Simulation summary

1. InSb (No. 156), substitutional bismuth impurity at the antimony site (Bi(Sb)), 1/18 substitution: rVV10 theoretical HOMO-LUMO energy gap ΔEHL 0.000 eV
2. Ga3AlTeSe3 (P3m1), neutral Al vacancy (next to 1 Ga and 3 Te), 64-atom cell: HSE06+D3(BJ) (remark: doubtful: a missing or small moment may come from starting with too little spin, or none) theoretical HOMO-LUMO energy gap ΔEHL 0.000 eV, net spin magnetic moment per cell 0.000 μ_B, maximum local spin moment 0.000 μ_B
3. La2Sc4Ge3O2 (I4/mmm), (101) surface, 12.6 Å film: DFT-LDA theoretical band gap 0.0 eV
4. Au₂SnSb (10-10) surface (No. 166), 11.7-Å-thick slab: HSE06 hybrid DFT electron work function 4.6 eV